DFT results

According to hybrid DFT (HSE06), YbLuCo4 [I-4m2, #119] (remark: doubtful: it includes the strain energy of another functional's geometry) has a mixing energy relative to YbCo2 and LuCo2 in the Fd-3m structure of -3.505 meV per atom.